DFT results

Ba3LaO4 (I4/mmm) | PBEsol | density of states within about 0.2 eV of the Fermi level 0.231 states/eV per atom | shear modulus (Hill average) 40.70 GPa | Young's modulus (Hill average) 105.9 GPa | elastic constant C11 155.0 GPa | elastic constant C12 58.24 GPa | elastic constant C13 56.46 GPa
C₂GeHf₄Zn (P6̄m2, #187), in the Hf₄AuGeC₂ lattice | v2-sregTM (remark: doubtful: the average over energy may be far from the value at the Fermi level itself, and can even change the other way) | density of states within about 0.2 eV of the Fermi level 0.418 states/eV per atom
Zr3N2 (R-3m), +2.4% uniaxial strain along [1-100] | r2SCAN | density of states within about 0.2 eV of the Fermi level 0.425 states/eV per atom | energy relative to the unstrained cell 7.999 meV/atom | uniaxial stress, positive in tension 7.358 GPa
Ti3RuZn4 (P4/mmm) | r2SCAN | density of states within about 0.2 eV of the Fermi level 0.820 states/eV per atom
Pd₅Sn (C2/m, #12), -3% biaxial strain parallel to (010) | OFR2 | density of states within about 0.2 eV of the Fermi level 0.598 states/eV per atom
AlLa (Pm3̄m, #221), in the MgLa lattice | AM05 | density of states within about 0.2 eV of the Fermi level 0.443 states/eV per atom | mean Fermi velocity 4.590 10⁵ m/s | Drude plasma energy (mean over directions) 3.055 eV | resistivity times mean free path, ρλ (mean over directions) 31.84 10⁻¹⁶ Ω m²
MgSnTe (F4̄3m, #216) | HSE06 | density of states within about 0.2 eV of the Fermi level 0.409 states/eV per atom | mean Fermi velocity 5.246 10⁵ m/s
Cu₂Ga₂LaY (P3̄m1, #164) | vdW-DF2 | density of states within about 0.2 eV of the Fermi level 0.968 states/eV per atom
Mo₂Ru₃Ti (P4/mmm, #123), in the TiTa₂Ru₃ lattice | MS-PBEl | density of states within about 0.2 eV of the Fermi level 1.151 states/eV per atom
AuGe₂InLa (I4̄m2, #119) | PBEsol+SOC | density of states within about 0.2 eV of the Fermi level 0.360 states/eV per atom
GePdPt (F4̄3m, #216) | PBEsol+SOC | density of states within about 0.2 eV of the Fermi level 0.512 states/eV per atom
Ba₂FeLi (R3m, #160) | r2SCAN (remark: not the ground state; doubtful: the run may have ended in a false, metastable or unconverged electronic or spin state) | density of states within about 0.2 eV of the Fermi level 0.972 states/eV per atom | mean Fermi velocity 2.238 10⁵ m/s | spin polarisation near the Fermi level -21.67 %
NiSe₂ (P3̄m1, #164), (0001) plane strained biaxially by +2.4%, remaining dimensions unchanged | mBEEF | density of states within about 0.2 eV of the Fermi level 0.453 states/eV per atom | mean Fermi velocity 4.474 10⁵ m/s
PtZn2In (I-4m2) | AM05 | density of states within about 0.2 eV of the Fermi level 0.162 states/eV per atom | mean Fermi velocity 11.70 10⁵ m/s
Ni₅V (C2/m, #12), [001] axis strained by +1.5%, remaining dimensions unchanged | OFR2 | density of states within about 0.2 eV of the Fermi level 1.052 states/eV per atom
AlGeTa₄ (I422, #97) | HSE06 | density of states within about 0.2 eV of the Fermi level 0.445 states/eV per atom | shear modulus (Hill average) 119.9 GPa | Young's modulus (Hill average) 301.8 GPa | elastic constant C11 306.4 GPa | elastic constant C12 183.9 GPa | elastic constant C13 136.5 GPa